Computed values

When the (110) chalcopyrite MgGeAs2 surface is calculated with r²SCAN+rVV10, the E_surf is 0.79 J/m2. We ran DFT-r2SCAN on the (110) TlBrCl surface (Fmm2) and found that its E_surf is 0.07 J/m2. When the (201) Ga3BO6 surface (Pnma) is calculated with DFT-r2SCAN, the E_surf is 1.46 J/m2. When the (310) KCo4Sb12 surface (Im-3) is calculated with DFT-r2SCAN, the E_surf is 0.83 J/m2. We ran r²SCAN+rVV10 on the (041) Ca2Au3In5 surface (Cmc21) and found that its E_surf is 0.97 J/m2. We ran DFT-r2SCAN on the (11-20) CsAs3O8 surface (P-3) and found that its E_surf is 0.49 J/m2. We ran DFT-r2SCAN on the (0001) hexagonal WSi2 surface and found that its E_surf is 2.03 J/m2. When the (001) cryolite-type Na3CrF6 surface is calculated with DFT-r2SCAN, the E_surf is 0.57 J/m2.